First-principles data

At the HSE06//r²SCAN+rVV10 level, the reaction O(surface) + F2(g) → 2 F(surface) + 1/2 O2(g) on rearranged bare monoclinic HfO2(001) after replacement of 2.8 O/nm² with 2 F each (simulation cell with a 1.05 nm² cross-section parallel to the surface) (remark: not checked against measurements) shows a mean reaction energy (from zero up to this coverage) of -5.76 eV.
According to rev-vdW-DF2//r²SCAN+rVV10, the reaction HF(g) → F(surface) + 1/2 H2(g) on initially bare Cu(111), after adsorbing 13.7 F per nm² (0.66 nm² cell) (remark: r2SCAN+rVV10 missed its lab check; a rebuilt layer, which a real surface needn't reach) has a mean reaction energy (from zero up to this coverage) of 0.11 eV.
According to r²SCAN+rVV10, the reaction H(surface) + HCl(g) → Cl(surface) + H2(g) on Si0.5Ge0.5(100)-(2×1), with one H on each dimer atom, after replacing 6.5 H per nm² by Cl (1.23 nm² cell) (remark: this method missed its lab check on metals; one random arrangement of the alloy) has a mean reaction energy (from zero up to this coverage) of -0.71 eV and a mean reaction energy (from 4.9 per nm² up to this coverage) of -0.55 eV.
At the r²SCAN+rVV10 level, the reaction HCl(g) → HCl(surface, split or whole) on AlN(10-10), with one OH on each top Al and one H on each top N, after adsorbing 8.6 HCl per nm² (0.93 nm² cell) (remark: not checked against measurements; a rebuilt layer, which a real surface needn't reach; the starting surface has a lower form) shows a mean reaction energy (from zero up to this coverage) of -1.12 eV and a mean reaction energy (from 6.5 per nm² up to this coverage) of -0.62 eV.
At the r²SCAN+rVV10 level, the reaction O(surface) + F2(g) → 2 F(surface) + 1/2 O2(g) on restructured a-SiO2 with F after substituting 2 F for each of 0.7 O atoms per nm² (simulation cell with a 1.45 nm² cross-section parallel to the surface) (remark: not checked against measurements; one patch of a glass that a learned potential made) shows a mean reaction energy (from zero up to this coverage) of -4.50 eV.
According to r²SCAN+rVV10, the reaction O(surface) + H2S(g) → S(surface) + H2O(g) on initially bare anatase TiO2(101), after replacing 5.2 O per nm² by S (simulation cell with a 1.16 nm² cross-section parallel to the surface) (remark: not checked against measurements) has a mean reaction energy (from zero up to this coverage) of 0.23 eV and a mean reaction energy (from 3.4 per nm² up to this coverage) of 0.25 eV.
According to rev-vdW-DF2//r²SCAN+rVV10, the reaction HBr(g) → Br(surface) + 1/2 H2(g) on initially clean Si(100)-p(2×2) with buckled dimers after adsorption of 1.7 Br atoms per nm² (simulation cell with a 1.18 nm² cross-section parallel to the surface) (remark: r2SCAN+rVV10 missed its lab check on metals) has a mean reaction energy (from zero up to this coverage) of -1.81 eV.
According to rev-vdW-DF2//r²SCAN+rVV10, the reaction 1/2 H2(g) → H(surface) on clean Al(110) surface after uptake of 1.1 H atoms/nm² (simulation cell with a 0.90 nm² cross-section parallel to the surface) (remark: r2SCAN+rVV10 missed its lab check) has a mean reaction energy (from zero up to this coverage) of 0.07 eV.